Simulation summary

| Formula | Space group | Case | Method | Atomic volume [A^3/atom] |
|---|---|---|---|---|
| rhombohedral Bi2Au3KRb2 | #166 | at 1 gigapascals | DFT-PBEsol | 30.7 |
| tetragonal ZrY2LaO | #123 | - | SCAN | 23.5 |
| orthorhombic Al2Zn2O5 | #46 | - | MS1 | 9.9 |
| monoclinic Al2Ga2B2Sb5P | #5 | - | DFT-r2SCAN | 23.7 |
| ZrMoCN | P31m | - | PET-OMAD-S (machine-learned potential) | 11.9 |
| orthorhombic AuLaSe2 | #58 | under biaxial strain of -1.5% in the (010) plane | r2SCAN+SOC | 28.4 |
| orthorhombic Al3InN4 | #38 | - | MACE-MPA-0 (machine-learned potential) | 11.8 |
| tetragonal BaTeSe2 | #99 | under biaxial strain of +1% in the (001) plane | DFT-PBEsol | 30.8 |